First-principles data

MACE-MPA-0 (machine-learned potential) predicts that rhombohedral Bi3AsAl4O12 (space group R3m) has an elastic Debye temperature θD of 333.2 K.
Experiment gives Cu3AsSe4 (I-42m) a = 5.57, c = 10.957 Å (298 K). DFT-PBEsol predicts that Cu3AsSe4 (space group I-42m) has a unit cell dimension a of 5.539 Å and a cell length c of 10.98 Å.
DFT-PBEsol predicts that Pb substituting for Sb in NbGeSb (space group P4/nmm) (1 in 8) has a density of states within about 0.4 eV of the Fermi energy of 0.271 states/eV per atom.
MACE-MPA-0+D3(BJ) (machine-learned potential) gives an O substitutional on N (site 1 of 8) in monoclinic Si5GeN8 (space group Pm) (sublattice concentration 1/16) a substitution energy E_sub of -1.86 eV.
HSE06@PBE predicts that a sheet of GeSe has an ionization potential of 4.80 eV.
optB88-vdW predicts that a hexagonal BiSnCu2(11-20) slab (space group P-6m2) (8.5 Å thick film) has an E_vac − EF of 4.41 eV.
As measured, NaSbTe2 (cubic, Fm-3m) has a density of 5.24 g/cm³ (X-ray density, metastable, quenched). DFT-PBEsol predicts that monoclinic NaSbTe2 (space group C2/m) has a unit cell dimension a of 7.536 Å, a cell length b of 4.360 Å, a cell length c of 7.922 Å, a crystal density of 5.381 g/cm³, a nearest-neighbor distance averaged over all atoms of 3.098 Å and an average distance between Te and its 6 nearest neighbours of 3.140 Å.
MACE-MPA-0 (machine-learned potential) gives a trigonal AlWN2(11-20) slab (space group P3m1) (8.9 Å thick film) a γ_surf of 1.40 J/m^2.